{"formula": "Mo3TeS2Se3", "sg": "Cm, #8", "xc": "DFT-LDA", "remark": "doubtful", "conduction-band effective mass [m0]": 0.54}
{"formula": "Cu3Ni2Pt", "sg": "P-6m2, #187", "xc": "HSE", "average DOS within approximately ±0.2 eV of the Fermi level [states/eV per atom]": 0.430, "VRH shear modulus G [GPa]": 67.52, "E_VRH [GPa]": 179.6, "second-order elastic constant C11 [GPa]": 295.6, "second-order elastic constant C12 [GPa]": 138.2, "second-order elastic constant C13 [GPa]": 109.7}
{"formula": "Pd2PtSc", "sg": "P4/mmm, #123", "case": "at a pressure of 10 GPa", "xc": "AM05", "average volume per atom [A^3/atom]": 14.6}
{"formula": "AgAlSe2", "sg": "P3m1", "case": "+1.5% uniaxial strain along [1-100]", "xc": "r²SCAN", "strain-induced change in total energy [meV atom⁻¹]": 1.113, "σ (uniaxial, tension positive) [GPa]": 1.137}